According to DFT-PBEsol, Hf4CN3 (11-20) [No. 166] (6.4 Å film) has a surface energy σ of 3.3 J/m2. At the MACE-MPA-0 (machine-learned potential) level, Cd2MnS3 [No. 44] shows a heat of formation of -0.6 eV atom⁻¹. According to DFT-PBEsol, a 2D slab of ordered InTe0.5S0.5 (remark: doubtful) has an electron affinity (EA) of 4.2 eV. At the DFT-PBEsol level, a neutral vacancy on the platinum sublattice (VPt) in vacancy-ordered double perovskite Rb2PtCl6 (36-atom cell) shows an average outward breathing displacement of the defect's nearest neighbours of -0.077 Å and a largest displacement of a host atom of 0.779 Å. According to DFT-PBE, Zr4PtPd3Si2Ge2 [No. 6] has a mixing enthalpy with respect to Pm Zr4PtPd3Si4 and Pm Zr4PtPd3Ge4 of -5.211 meV/atom. According to DFT-r2SCAN, fluorine on the oxygen site (FO) (next to 2 Ge and 1 Si) in ordered Ge0.5Si0.5O2 [No. 65] (1 in 16) has a computed widest band gap in the vicinity of the Fermi level of 2.928 eV and a computed energy separation between the highest filled and lowest empty states of 0.000 eV. According to EAM (force field), CuAl2-type Zr2Ni (101) (6.0 Å film) has a surface energy σ of 1.9 J/m2. Experiment gives FeRh (Pm-3m) a = 2.997 Å (CsCl, ferromagnetic phase, above about 350 K). At the DFT-PBEsol level, B2 FeRh shows a unit-cell edge length a of 2.963 Å, a mass per unit volume of 10.13 g/cm³, an average nearest-neighbour interatomic distance of 2.566 Å and a shortest interatomic distance d_min of 2.566 Å. At the GFN1-xTB (tight binding) level, arsenic on the silicon site (AsSi) (site 2 of 3) in ordered Ge0.7Si0.3 [No. 8] (1 in 9) shows a computed energy separation between the highest filled and lowest empty states of 0.000 eV. According to DFT-HSE06, thortveitite (Sc2Si2O7) [C2/m] has a computed bandgap of 6.5 eV. At the PW91 level, TaTiSi2 (100) [No. 65] (3.6 Å film) shows a workfunction of 3.6 eV. According to PBE+D3(BJ), Te substituting for S (site 2 of 2) in MoSeS [C2/m] (1 in 8) has a unit-cell edge length a of 25.91 Å, a cell length b of 3.230 Å, a unit-cell parameter c of 5.592 Å, a ⟨d⟩ from the doped site to its 3 NNs of 2.691 Å and a relative variation of the volume per atom of 2.585 %. According to DFT-r2SCAN, thortveitite-type Mg2As2O7 (110) (15.5 Å film) has an ionization energy of 8.0 eV. According to DFT (LDA), silver on the nickel site (AgNi) in TiCoNiSi6 [No. 8] (1 in 4) has an electronic DOS in a window of about ±0.4 eV centered on the Fermi energy of 0.304 states/eV per atom. According to PBE0, a neutral vacancy on the germanium sublattice (VGe) (site 1 of 2) in ScGe2NbO8 [No. 82] (24-atom cell) has a computed energy separation between the highest filled and lowest empty states of 2.775 eV, a total spin moment per cell of 4 μB and a largest local magnetic moment (spin contribution) of 0.723 μB. At the SevenNet-l3i5 (machine-learned potential) level, MnNiAl [No. 194] shows a heat of formation of -0.4 eV atom⁻¹.